DFT results

compound  symmetry  system  functional  conduction band minimum below the vacuum level [eV]
W2O2(PO4)(P2O7)  P-1  (001) surface, ending in O over O and WO2, from the bulk band edges  DFT-HSE06  6.68